ilmenite-type TiZnO₃ (R3̄), +2.25% uniaxial strain along [0001] | PBEsol | computed E_gap: 3.04 eV [measured: unstrained TiZnO3 (R-3): band gap = 3.06 eV]